According to Meep, on r²SCAN+U with the gap of HSE06, Mn<sub>2</sub>CrSbO<sub>6</sub> (R3, no. 146) has a wire-grid polarizer extinction ratio at 248 nm of 7.8 dB and a TM transmittance of the wire-grid polarizer at 248 nm of 74 %.